According to r2SCAN+rVV10 shifted to the HSE06 gap, C26H18N4 in P-1 has a long-wavelength refractive index of 2.13, an ε_inf of 4.55, a n(589 nm) of 2.55, a long-wavelength birefringence of 0.879, a birefringence value (Δn) at λ = 589 nm of 1.694 and an E_onset (direct absorption, α = 1/μm) of 1.22 eV.

According to r2SCAN+rVV10 shifted to the HSE06 gap, TlSnBr3 in R3c has a long-wavelength refractive index of 2.25, an ε_inf of 5.04, a n(589 nm) of 2.39, a long-wavelength birefringence of 0.064, a birefringence value (Δn) at λ = 589 nm of 0.073 and an Abbe value of 11.

According to r2SCAN shifted to the HSE06 gap, Rb2Cu2CrS4 in P4_2/mcm has a long-wavelength refractive index of 2.43, an ε_inf of 5.90, a n(589 nm) of 2.41, a long-wavelength birefringence of 0.307, a birefringence value (Δn) at λ = 589 nm of 0.580 and an E_onset (direct absorption, α = 1/μm) of 1.70 eV.

According to r2SCAN shifted to the HSE06 gap, Sc2(SeO3)3 in P6_3/m has a long-wavelength refractive index of 1.79, an ε_inf of 3.21, a n(589 nm) of 1.82, a long-wavelength birefringence of 0.082, a birefringence value (Δn) at λ = 589 nm of 0.086 and an Abbe value of 38.